At the r2SCAN+rVV10 level, CrAsS$_{3}$ in Pnma shows a volume of 19 A^3/atom.
According to r2SCAN+rVV10, KHg$_{2}$(SO$_{3}$)Cl$_{3}$ in Cmc2$_{1}$ has a modulus of rigidity of 8.0 GPa, an elastic modulus of 21.0 GPa, a ν of 0.32, a calculated density of 4.93 g/cm³, a B of 18.8 GPa and an A$_{U}$ of 1.1.